Calculated properties

the reaction MoO(CH2CHCH2)* → Mo(CH2CHCH2)* + O* on Mo(111)
functional: RPBE//rev-vdW-DF2
remark: this method puts whole depositions too far uphill
reaction energy (each species adsorbed separately): 0.05 eV

OH-terminated anatase TiO2(001) with 4.7 terminal OH groups per nm², reaction O-H* + O-Ti(C5H5)(NMe2)2* → (O)2Ti(C5H5)(NMe2)* + HNMe2 (later ligand exchange; following O-H* + TiCp(NMe2)3 → O-Ti(C5H5)(NMe2)2* + HNMe2; the grafted Ti is bonded to one O of the surface), 1.28 nm² cell
functional: HSE06-D3(BJ)//r²SCAN+rVV10
remark: not checked against measurements
reaction energy (to the separated products): 0.08 eV
reaction energy (to the separated products, at the best site found): -0.05 eV
reaction energy (to the adsorbed products, before desorption): 0.21 eV
desorption energy of the gaseous product: -0.13 eV

borophosphosilicate glass with three B and two P to 14 Si (modelled as Si28B6P4O75), reaction P-O + CH3OH → P-OCH3 + H-O of one molecule with one P-O bond, lowest found in a search over such bonds
functional: PBE0-D3(BJ) on r²SCAN+rVV10 geometries
remark: the same calculation in r2SCAN+rVV10 missed its lab check on reaction energies; the glass is a bond-switching model
reaction energy (from the free gas and the empty glass, negative if favourable): -0.69 eV

the reaction CNH2* → CNH* + H* on Mo/Si-terminated tetragonal MoSi2(110)
functional: RPBE//rev-vdW-DF2
remark: not checked against measurements
reaction energy (each species adsorbed separately): 0.54 eV

the reaction N2* → 2 N* on Rh(100)
functional: rev-vdW-DF2
remark: not checked against measurements
reaction energy (each species adsorbed separately): -0.43 eV

(0001) surface of cobalt carrying 4.8 Cl per nm² on the terrace, etch step *CoCl + *Cl → CoCl2(g) (the Co is an adatom, and takes Cl from the terrace), 0.84 nm² cell
functional: RPBE//r²SCAN+rVV10
remark: not checked against measurements
reaction energy (to the adsorbed products, before desorption): 0.09 eV
reaction energy (to the adsorbed product in its lowest form found): -0.05 eV

the reaction SiCl2(CH3)2* → SiCl2CH3* + CH3* on Ni(111)
functional: optB88-vdW//rev-vdW-DF2
remark: not checked against measurements
reaction energy (each species adsorbed separately): -0.45 eV

Ta3N5 in non-crystalline form, reaction Ta-N + H2 → Ta-H + H-N of one molecule with one Ta-N bond, lowest found in a search over such bonds
functional: r²SCAN+rVV10
remark: this method missed its lab check on reaction energies; a learned potential made the glass; the search is unsure in glasses with a metal; the attacked bond doesn't fully break
reaction energy (from the free gas and the empty glass, negative if favourable): -0.37 eV

the reaction Al(acac)(CH3)* → Al(acac)* + CH3* on Al/Cu-terminated θ-CuAl2(101), acac: acetylacetonate
functional: RPBE//rev-vdW-DF2
remark: this method puts whole depositions too far uphill
reaction energy (each species adsorbed separately): 0.57 eV

the reaction HfNI2* → HfI2* + N* on Hf/N-terminated HfN(100)
functional: RPBE//rev-vdW-DF2
remark: this method puts whole depositions too far uphill
reaction energy (each species adsorbed separately): 2.54 eV

elementary step SiBr3CH3* → SiBr2CH3* + Br* on the Si-terminated (210) surface of HfSi (cell with b < c < a)
functional: r²SCAN+rVV10//rev-vdW-DF2
remark: not checked against measurements
reaction energy (each species adsorbed separately): -2.04 eV

Al–Br bond scission in adsorbed Al(N(CH3)2)Br on Al-terminated D023-ZrAl3(110), giving Al(N(CH3)2)* + Br*
functional: rev-vdW-DF2
remark: this method puts whole depositions too far uphill
reaction energy (each species adsorbed separately): 0.38 eV

α-cristobalite SiO2(101) with a single-silanol density of 4.9 nm⁻², reaction Ga-O-H* + Sn(NMe2)4 → Ga-O-Sn(NMe2)3* + HNMe2 (next cycle's ligand exchange; following O-H* + GaMe3 → O-GaMe2* + CH4 and then O-GaMe2* + H2O → O-GaMe(OH)* + CH4 and then O-GaMe(OH)* + H2O → O-Ga(OH)2* + CH4; the grafted Ga is bonded to one O and one OH of the surface), 1.63 nm² cell
functional: HSE06-D3(BJ)//r²SCAN+rVV10 with a ωB97M-V cluster correction
remark: not checked against measurements; the starting surface has a lower form
reaction energy (from the separated reactants to the separated products): -1.44 eV
reaction energy (from the separated reactants to the adsorbed products, before desorption): -2.63 eV
desorption energy of the gaseous product: 1.19 eV

*Al(CH3CH(CH2)CH3)3Cl → *Al(CH3CH(CH2)CH3)2Cl + *CH3CH(CH2)CH3 on NiAl(100) (Al-terminated)
functional: RPBE//rev-vdW-DF2
remark: this method puts whole depositions too far uphill
reaction energy (each species adsorbed separately): -1.02 eV

Ga2O3 in non-crystalline form, reaction Ga-O + H2S → Ga-SH + H-O of one molecule with one Ga-O bond, mean over 3 typical bonds
functional: r²SCAN on r²SCAN+rVV10 geometries
remark: the same calculation in r2SCAN+rVV10 missed its lab check on reaction energies; a learned potential made the glass; the search is unsure in glasses with a metal; many such bonds gave no path; at some sites the attacked bond doesn't fully break; at some sites it includes a lasting rearrangement of the glass
reaction energy (from the free gas and the empty glass, negative if favourable): 1.75 eV

SiF2(ads) → SiF(ads) + F(ads) on the Pt(111) surface
functional: optB88-vdW//rev-vdW-DF2
remark: not checked against measurements
reaction energy (each species adsorbed separately): 1.72 eV

the reaction IrF6* + B* → IrF5* + BF* on Ir(100)
functional: rev-vdW-DF2
remark: this method puts whole depositions too far uphill
reaction energy (each species adsorbed separately): -2.65 eV

otherwise uncovered (2×1) Si(001) with SB steps in the rebonded configuration, reaction Br* + H* → HBr(g) (recombinative desorption) at the two atoms of the upper terrace's last dimer (Si-Br and Ge-H), 4.73 nm² cell
functional: RPBE//r²SCAN+rVV10
remark: not checked against measurements; a structure isn't fully relaxed; other bonds change too; the steps were kept buckled, though a level form with spins is lower in some methods
reaction energy (to the separated products): 1.84 eV
desorption energy of the gaseous product: -0.23 eV

Si(100)-p(2×2), bare, with buckled dimers, reaction SiH3(NiPr2) → SiH3* + NiPr2* (dissociative adsorption), 1.18 nm² cell
functional: RPBE//r²SCAN+rVV10
remark: not checked against measurements; the path was followed in a higher electronic state
reaction energy (from the separated reactants to the product): -0.74 eV

the reaction IrCl(CO)* → IrCl* + CO* on Al/Ir-terminated IrAl(110) precovered with 4.9 I per nm², 1.02 nm² cell
functional: r²SCAN+rVV10//rev-vdW-DF2
remark: this method puts whole depositions too far uphill
reaction energy (each species adsorbed separately): -0.36 eV

OH/NH-terminated β-Si3N4(0001) (6.0 OH/nm², 6.0 NH/nm²), etch step (*N)2SiF2 + HF(g) → (*N)SiF3 + *NH (HF breaking the Si-N back bond; once the site has reacted with 1 HF; the site also has a dative bond to *NH2), 1.50 nm² cell
functional: rev-vdW-DF2//r²SCAN+rVV10
remark: not checked against measurements; other bonds change too; the surface is metastable, as it has a lower form
reaction energy (from the separated reactants to the product, at the best site found): -1.61 eV

hydrogen-terminated germanium (111) with one Ge-H bond per top-layer atom, etch step (*Ge)GeHCl2 → *GeH + GeCl2(g) (GeCl2 leaving), 1.25 nm² cell
functional: HSE06-D3(BJ)//r²SCAN+rVV10 with a CCSD(T) cluster correction
remark: r2SCAN+rVV10 missed its lab check on desorption
reaction energy (to the separated products): 1.22 eV

amorphous LaAlO3, reaction La-O + H2 → La-H + H-O of one molecule with one La-O bond, mean over 3 typical bonds
functional: r²SCAN+rVV10
remark: this method missed its lab check on reaction energies; a learned potential made the glass; the search is unsure in glasses with a metal; at some sites the attacked bond doesn't fully break; at some sites it includes a lasting rearrangement of the glass
reaction energy (from the free gas and the empty glass, negative if favourable): 1.48 eV

H atom transfer from adsorbed CH3CHCH2 to the Si-terminated Mo5Si3(110) surface, leaving CH3CHCH*
functional: rev-vdW-DF2
remark: not checked against measurements
reaction energy (each species adsorbed separately): 0.09 eV